Simulation summary

CdAlAsS (Pmn21) was studied in G0W0@r2SCAN (with r2SCAN's spin-orbit coupling added), where its theoretical min. direct gap (G0W0, incl. SOC) equals 2.42 eV and its theoretical G0W0+SOC direct–fundamental gap difference equals 0.00 eV. SrZnAsH (P4/nmm) was studied in G0W0@r2SCAN (with r2SCAN's spin-orbit coupling added), where its theoretical min. direct gap (G0W0, incl. SOC) equals 1.56 eV and its theoretical G0W0+SOC direct–fundamental gap difference equals 0.00 eV. monoclinic Zn2InAlAs2S2 (P2_1, monoclinic) was studied in G0W0@r2SCAN (with r2SCAN's spin-orbit coupling added), where its theoretical min. direct gap (G0W0, incl. SOC) equals 2.06 eV and its theoretical G0W0+SOC direct–fundamental gap difference equals 0.04 eV. Within G0W0@r2SCAN (with r2SCAN's spin-orbit coupling added), tetragonal Cs7Ca2H11 (I4/mmm, tetragonal) is found to have a theoretical min. direct gap (G0W0, incl. SOC) of 4.86 eV. Within G0W0@r2SCAN (with r2SCAN's spin-orbit coupling added), tetragonal CdAl2SiAs4 (I-42m, tetragonal) is found to have a theoretical min. direct gap (G0W0, incl. SOC) of 2.29 eV and a theoretical G0W0+SOC direct–fundamental gap difference of 0.02 eV. Within G0W0@r2SCAN (with r2SCAN's spin-orbit coupling added), CsIn4As3Se2 (P-4m2) is found to have a theoretical min. direct gap (G0W0, incl. SOC) of 1.07 eV and a theoretical G0W0+SOC direct–fundamental gap difference of 0.00 eV. Within G0W0@r2SCAN (with r2SCAN's spin-orbit coupling added), tetragonal Tl2HgSiS4 (I-42m, tetragonal) is found to have a theoretical min. direct gap (G0W0, incl. SOC) of 2.03 eV and a theoretical G0W0+SOC direct–fundamental gap difference of 0.04 eV. trigonal Ca7Mg2Te4Se5 (P-3m1, trigonal) was studied in G0W0@r2SCAN (with r2SCAN's spin-orbit coupling added), where its theoretical min. direct gap (G0W0, incl. SOC) equals 3.76 eV and its theoretical G0W0+SOC direct–fundamental gap difference equals 0.83 eV. PbHgS2 (R-3m) was studied in G0W0@r2SCAN (with r2SCAN's spin-orbit coupling added), where its theoretical min. direct gap (G0W0, incl. SOC) equals 1.35 eV and its theoretical G0W0+SOC direct–fundamental gap difference equals 0.71 eV. Within G0W0@r2SCAN, orthorhombic K2TiN2 (Ibam, orthorhombic) is found to have a theoretical min. direct gap (G0W0, incl. SOC) of 3.35 eV and a theoretical G0W0+SOC direct–fundamental gap difference of 0.00 eV. monoclinic Ga6SbIO14F2 (C2/m, monoclinic) was studied in G0W0@r2SCAN (with r2SCAN's spin-orbit coupling added), where its theoretical min. direct gap (G0W0, incl. SOC) equals 2.69 eV and its theoretical G0W0+SOC direct–fundamental gap difference equals 0.00 eV. Within G0W0@r2SCAN (with r2SCAN's spin-orbit coupling added), tetragonal germanium(IV) oxide is found to have a theoretical min. direct gap (G0W0, incl. SOC) of 4.30 eV and a theoretical G0W0+SOC direct–fundamental gap difference of 0.00 eV. triclinic ZrGe8Si3Se24 (P1, triclinic) was studied in G0W0@r2SCAN (with r2SCAN's spin-orbit coupling added), where its theoretical min. direct gap (G0W0, incl. SOC) equals 2.65 eV and its theoretical G0W0+SOC direct–fundamental gap difference equals 0.08 eV. hexagonal AuScO2 (P6_3/mmc, hexagonal) was studied in G0W0@r2SCAN (with r2SCAN's spin-orbit coupling added), where its theoretical min. direct gap (G0W0, incl. SOC) equals 3.23 eV and its theoretical G0W0+SOC direct–fundamental gap difference equals 0.00 eV. Within G0W0@r2SCAN (with r2SCAN's spin-orbit coupling added), tetragonal zinc carbodiimide (I-42d, tetragonal) is found to have a theoretical min. direct gap (G0W0, incl. SOC) of 6.06 eV and a theoretical G0W0+SOC direct–fundamental gap difference of 0.43 eV. SbSe2 (C2/m) was studied in G0W0@r2SCAN (with r2SCAN's spin-orbit coupling added), where its theoretical min. direct gap (G0W0, incl. SOC) equals 1.29 eV and its theoretical G0W0+SOC direct–fundamental gap difference equals 0.12 eV.